Computed values

[HSE06 hybrid DFT] hexagonal Pt3Tl2 in P63/mmc, DFT-r2SCAN optimised crystal structure: specific Sharvin conductance, (0001) plane = 0.0664 ×10¹⁵ S/m², specific Sharvin conductance, (10-10) plane = 0.0763 ×10¹⁵ S/m², specific Sharvin conductance, (11-20) plane = 0.0781 ×10¹⁵ S/m², specific Sharvin conductance, (10-11) plane = 0.0814 ×10¹⁵ S/m²
[HSE06 ΔSCF] SiO2/Si(001) (model 2), O atom (bonded to 2 Si at 1.62 to 1.64 Å with an angle of 130°; 2.6 Å from the defect's centre; 0.2 Å into the Si from the interface) at interstitial H (charge 0; spin moment 1 μB; 1.9 Å into the Si from the interface) in a stack (remark: atoms' shifts narrowly missed their lab check; one small model of the interface; the mean of any spin-split line; includes this model's interface dipole): O 1s binding energy shift relative to the average inside the defect-free amorphous SiO2 = -1.40 eV
[optB88-vdW//rev-vdW-DF2] the reaction SiH4* + F* → SiH3* + HF* on Mo(110) precovered with 10.7 F per nm², 1.12 nm² cell (remark: not checked against measurements; the layer rearranges into a higher form than its reference, and a lower one may exist; an adsorbed state may be short-lived; it may split as it lands; the layer has a lower arrangement that the search missed): reaction energy with each species adsorbed separately = 0.23 eV
[rev-vdW-DF2] CH3NH on the (111) surface of copper: d(N_ads–Cu_surf), shortest = 1.99 Å, d_C–H of the adsorbed species = 1.10 Å, d_C–N of the adsorbed species = 1.48 Å, d_N–H of the adsorbed species = 1.02 Å
[RPBE//rev-vdW-DF2] SiClI2 adsorbed on Ru/Si-terminated CsCl-type RuSi(110) (remark: the same calculation in rev-vdW-DF2 missed its lab check): formation energy ΔE_f with respect to gaseous HCl, SiH4, HI and H2 = -2.89 eV
[r2SCAN on r2SCAN+rVV10 geometries] pristine TiN (100) facet, surface Ti atom (bonded to 5 N, and to F of the adsorbate; 0.1 Å above the adsorbate-free surface's top heavy atom) beside adsorbed atomic F, surface coverage 0.86 nm⁻²: Bader effective charge of titanium in the ground state = 2.04 e, Bader charge on Ti in the core-hole state, including the charge of the hole = 1.68 e
[TASK on r2SCAN geometries] Ge (Fd-3m) with Sb on 0.463% of the Ge sites (2.0×10²⁰ cm⁻³), periodic array of neutral dopants, at the undoped r2SCAN lattice, no spin-orbit coupling, conduction band edge taken at L (remark: not checked against measurements): shift of the valence band maximum on doping, referenced to the host atomic cores = -0.018 eV, spectral weight retained by the valence band edge = 100 %, percentage contribution of antimony to the valence band maximum (VBM) = 0.6 %, CBM energy of the doped crystal relative to the pristine CBM, after alignment at the host cores = -0.024 eV, spectral weight retained by the conduction band edge = 100 %, percentage contribution of antimony to the conduction band minimum (CBM) = 1.0 %
[r2SCAN+rVV10] amorphous SiO2 with 4.1 OH per nm², reaction O-H* + Hf(MeCp)2Me(OMe) → O-Hf(MeCp)2Me* + MeOH (Hf(MeCp)2Me(OMe) = methoxo(methyl)bis(methylcyclopentadienyl)hafnium) at a full inhibitor layer of bis(dimethylamino)dimethylsilane (bound by SiMe2(NMe2)2 + H* → SiC4H12N* + C2H7N; 2.1 per nm²), 1.45 nm² cell (remark: not checked against measurements; one patch of a glass that a learned potential made; the slab has a lower form): transition-state level, with the zero of energy at the separated reactants = 0.48 eV, activation barrier relative to the adsorbed state = 1.40 eV, ΔE_TS, inhibited minus uninhibited surface, each at its best site = 1.29 eV, energy of the adsorbed products relative to the separated reactants = 0.48 eV, reaction energy to the fully separated products, referenced to the separated reactants = 0.78 eV
[scalar-relativistic r2SCAN] fluorine–krypton neutral-atom pair in isolation, lowest electronic state found, interaction energy divided by the bare nuclear Coulomb repulsion (remark: not checked against measurements): screening function at an interatomic distance of 0.45 Å = 0.0880, screening function at an interatomic distance of 0.5 Å = 0.0728, screening function at an interatomic distance of 0.6 Å = 0.0511, screening function at an interatomic distance of 0.7 Å = 0.0353, screening function at an interatomic distance of 0.8 Å = 0.0237, screening function at an interatomic distance of 0.9 Å = 0.0157
[ωB97M-V//r2SCAN+rVV10] ZnF2(110) with one added ZnF2 unit, reaction Zn* + 2 F* + 2 CH4(g) → Zn(CH3)2(g) + 2 HF(g) at the added Zn atom (originally bonded to 5 F), 1.65 nm² cell (remark: r2SCAN+rVV10 missed its lab check on which materials etch): net reaction energy per atom removed = 4.10 eV
[PBE0-D3(BJ)//ωB97X-D3(BJ)] gas-phase EI fragmentation pathway TaH2 + e⁻ → TaH + H⁺ + 2e⁻ (remark: not checked against measurements; a ground state's spin is unsure): thermochemical threshold at 0 K = 16.59 eV
[transition-state theory on rev-vdW-DF2//r2SCAN+rVV10] clean (001) surface of C54-TiSi2, MoO2Cl2 adsorbed on a full inhibitor layer of acetic acid (bound by AcOH → C2H3O2* + H*; 3.2 per nm²), 1.57 nm² supercell (remark: not checked against measurements; the slab has a lower form; with estimated vibrations): Arrhenius activation energy for molecular desorption (400 °C) = 1.65 eV, log10(k_des/s⁻¹) for molecular desorption at 250 °C = 3.3, log10(k_des/s⁻¹) for molecular desorption at 400 °C = 6.9, log10(k_des/s⁻¹) for molecular desorption at 550 °C = 9.1